First-principles data

When a (100)-oriented surface of LaNiGa₃ (space group I-4m2) (8.4 Å thick) is calculated with HSE06 hybrid DFT (remark: doubtful: it includes the strain energy of another functional's geometry), the specific surface energy is 1.09 J/m^2.

We ran LDA (VWN) on a (010)-oriented surface of TiTa₂Mo (space group Immm) (4.6 Å thick) (remark: doubtful: it includes the strain energy of another functional's geometry) and found that its specific surface energy is 2.56 J/m^2.

We ran DFT (PBEsol) on a (010)-oriented surface of R-Nb₂O₅ (7.6 Å thick) and found that its specific surface energy is 0.67 J/m^2.

We ran HISS on a (100)-oriented surface of Zr₂N₂O (space group I4/mmm) (10.0 Å thick) (remark: doubtful: it includes the strain energy of another functional's geometry) and found that its specific surface energy is 1.20 J/m^2.

We ran HSE06 hybrid DFT on a (101)-oriented surface of Mg₅Y (space group P4/mmm) (6.7 Å thick) (remark: doubtful: it includes the strain energy of another functional's geometry) and found that its specific surface energy is 0.89 J/m^2.

We ran r²SCAN+rVV10 on a (110)-oriented surface of NbNiCuAl (space group F-43m) (8.5 Å thick) and found that its specific surface energy is 2.23 J/m^2.

When a (100)-oriented surface of SrCaTi₂O₆ (space group I-42m) (10.8 Å thick) is calculated with DFT-LDA (remark: doubtful: it includes the strain energy of another functional's geometry), the specific surface energy is 1.20 J/m^2.

When the (010) surface of CsClF2 (space group C2/m) (12.1 Å film) is calculated with r2SCAN meta-GGA, the specific surface energy is 0.16 J/m^2.

We ran PET-OMat-S (machine-learned potential) on the (010) surface of Hg3SSe2 (space group Cc) (6.4 Å film) and found that its specific surface energy is 0.17 J/m^2.

We ran DFT-LDA on a (101)-oriented surface of Ag₄SnSb (space group P4/mmm) (13.6 Å thick) (remark: doubtful: it includes the strain energy of another functional's geometry) and found that its specific surface energy is 0.84 J/m^2.

We ran MACE-MPA-0 (machine-learned potential) on the (110) surface of SrMnZrN3 (space group P21/m) (9.0 Å film) and found that its specific surface energy is 1.01 J/m^2.

We ran HSE06 hybrid DFT on a (010)-oriented surface of ZrAuGa (space group Pnma) (8.0 Å thick) (remark: doubtful: it includes the strain energy of another functional's geometry) and found that its specific surface energy is 1.94 J/m^2.

We ran SG4 on a (100)-oriented surface of CaNbIr₂Al (space group I-4m2) (6.2 Å thick) (remark: doubtful: it includes the strain energy of another functional's geometry) and found that its specific surface energy is 1.77 J/m^2.

We ran r²SCAN+rVV10 on the (11-20) surface of La2Pt3NiIn2 (space group P3m1) (6.9 Å film) (remark: doubtful: it includes the strain energy of another functional's geometry) and found that its specific surface energy is 1.34 J/m^2.

We ran r²SCAN+SOC on a (001)-oriented surface of HfNb₂Sb (space group Cmcm) (5.3 Å thick) (remark: doubtful: it includes the strain energy of another functional's geometry) and found that its specific surface energy is 1.90 J/m^2.

We ran PET-OMat-S (machine-learned potential) on the (10-10) surface of U2Co3Si (space group P63/mmc) (4.4 Å film) and found that its specific surface energy is 1.97 J/m^2.

When the (110) surface of Hf3ZnO (space group Cmcm) (9.6 Å film) is calculated with vdW-DF-C09 (remark: doubtful: it includes the strain energy of another functional's geometry), the specific surface energy is 2.48 J/m^2.

We ran CHGNet 0.3.0 (machine-learned potential) on a (100)-oriented surface of CeTiGe (space group P4/nmm) (6.0 Å thick) and found that its specific surface energy is 1.06 J/m^2.

We ran DFT-LDA on the (010) surface of RbKC2 (space group Pnma) (11.4 Å film) (remark: doubtful: it includes the strain energy of another functional's geometry) and found that its specific surface energy is 0.31 J/m^2.

We ran DFT (PBEsol) on a (100)-oriented surface of NbSe₄ (space group P4/mcc) (17.6 Å thick) and found that its specific surface energy is 0.16 J/m^2.

When a (100)-oriented surface of Al₆PAs₅ (space group C2) (12.0 Å thick) is calculated with DFT-LDA (remark: doubtful: it includes the strain energy of another functional's geometry), the specific surface energy is 0.90 J/m^2.

When a (100)-oriented surface of U₂Fe₂Sn (space group P4/mbm) (10.8 Å thick) is calculated with DFT-LDA (remark: doubtful: it includes the strain energy of another functional's geometry), the specific surface energy is 1.88 J/m^2.

When a (110)-oriented surface of BaHg₂ (space group Imma) (10.8 Å thick) is calculated with DFT (PBEsol), the specific surface energy is 0.61 J/m^2.

When a (11-20)-oriented surface of KScSe₂ (space group R-3m) (5.9 Å thick) is calculated with HISS (remark: doubtful: it includes the strain energy of another functional's geometry), the specific surface energy is 0.64 J/m^2.